Calculated properties

## In2GaSe4 (P3m1)
rVV10 results
remark: doubtful: it includes the strain energy of another functional's geometry
formation energy: -0.43 eV/atom

## IrO2 (P42/mnm), Sb substituting for Ir, 12.5% Sb
PBEsol results
lattice constant a: 4.514 Å
lattice constant c: 3.166 Å
mean distance from the doped site to its 6 nearest neighbours: 2.010 Å
change in volume per atom: 1.875 %

## 1T-TiTe2 (P-3m1), isolated sheet, 5 layers
LDA results
density of states within about 0.2 eV of the Fermi level: 0.506 states/eV per atom

## Ba4HgCdSn2 (R-3m), (10-10) surface, 6.9 Å film
PET-MAD-S 1.6 (machine-learned potential) results
surface energy: 0.52 J/m2

## In3P2As(11-20) slab (P3m1), 8.3 Å film
HSE06 results
calculated smallest direct gap: 1.929 eV

## MnCo(11-20) slab (P-6m2), 4.9 Å film
PBEsol results
remark: doubtful
work function: 4.55 eV

## cristobalite-type GeO2(100) slab (P41212), 7.5 Å film
PBE0@PBE results
calculated band gap: 5.37 eV
experiment: bulk GeO2 (rutile, P42/mnm): band gap 4.68 eV

## ordered Hf0.5Zr0.5WSi2 (Pm)
r2SCAN+SOC results
density of states within about 0.4 eV of the Fermi level: 0.458 states/eV per atom

## CoCrS2Br2 (Pmm2), isolated sheet, 2 layers
rev-vdW-DF2 results
remark: doubtful
density of states within about 0.2 eV of the Fermi level: 0.209 states/eV per atom
spin polarisation near the Fermi level: 38.15 %

## Ti3Cr2MoN6 (P-6)
PET-OMat-S (machine-learned potential) results
shear modulus (Hill average): 119.3 GPa
Young's modulus (Hill average): 308.5 GPa
elastic constant C11: 400.9 GPa
elastic constant C12: 214.9 GPa
elastic constant C13: 115.7 GPa
elastic constant C33: 537.4 GPa

## TaNbAl6 (C2/m), Ge substituting for Al (next to 8 Al, 1 Nb and 3 Ta), 1 in 18
PBEsol results
density of states within about 0.4 eV of the Fermi level: 0.208 states/eV per atom

## AuInSe2, neutral Au-on-Se antisite (4-fold site) in a sheet, 36-atom cell
PBEsol results
remark: doubtful
work function: 4.61 eV

## Al4PAs3 (Amm2)
PW91 results
mean electron effective mass: 0.31 m_e

## CeRu2Si2 (I4/mmm)
PBEsol results
formation energy: -0.86 eV/atom

## SiGe (Pnma), (001) surface, 6.8 Å film, hydrogen-capped
PBE results
distance between the film's outermost nuclei other than H: 4.496 Å
shortest distance between two atoms other than H: 2.375 Å

## TiSe(001) slab (Pnma), 15.7 Å film
r2SCAN results
surface energy: 1.13 J/m2

## ω-Zr(0001) slab (P6/mmm), 14.5 Å film
AM05 results
work function: 2.56 eV
experiment: Zr (phase not stated): work function 4.1 eV (polycrystal, Richardson value with fitted prefactor, thermionic emission)

## beta-PtI2(110) slab, 10.3 Å film
optB88-vdW results
surface energy: 0.34 J/m2

## Au3Y3Se4S2 (R3)
r2SCAN results
volume: 26.3 Å³/atom

## CuMnSb (I-4m2), neutral Mn-on-Sb antisite, 24-atom cell, from the pure elements
PBEsol results
formation energy: 2.07 eV

## Ge2Sb2Te5 (Cm), substitutional Al on the Ge site (site 2 of 2), 1 in 8
PET-OMat-S (machine-learned potential) results
substitution energy: -0.33 eV

## Na2AgIn3S6 (C2/m)
PBEsol results
density: 4.755 g/cm³
mean distance to the nearest neighbour: 2.655 Å
lattice constant a: 6.548 Å
lattice constant b: 11.33 Å
lattice constant c: 6.847 Å
β of the conventional cell: 108.2 °

## TaW3Se4Te4 (P3m1), substitutional Sb on the Te site (site 2 of 4), 1 in 12
r2SCAN results
remark: doubtful: it includes the strain energy of another functional's geometry
substitution energy: 1.27 eV

## CsCo2As2 (I4/mmm), substitutional Ni on the Co site, 1 in 10
r2SCAN results
density of states within about 0.4 eV of the Fermi level: 0.592 states/eV per atom